Compound	Case	Functional	Remark	Result
zinc-blende boron nitride	(V<sub>N</sub>–H<sub>i</sub>) defect complex, charge +2, atom: B with 3 N at 1.48 Å, 1.8 Å from the defect	HSE06 ΔSCF on r2SCAN geometries	such values missed their lab check, which had only other elements; the H fills the vacancy	ΔE<sub>B</sub>(B 1s) relative to the perfect crystal 2.01 eV
hydroxylated monoclinic HfO<sub>2</sub> (-111) facet with 2.3 terminal OH and 2.3 μ-OH groups per nm²	B atom (bonded to 3 H, and to O of the surface) of intact adsorbed BH3, adsorbate coverage of 0.76 per nm²	HSE06 ΔSCF on r2SCAN+rVV10 geometries	not checked against measurements	B 1s binding energy shift relative to B bonded to 3 H in gas-phase BH<sub>3</sub> -3.18 eV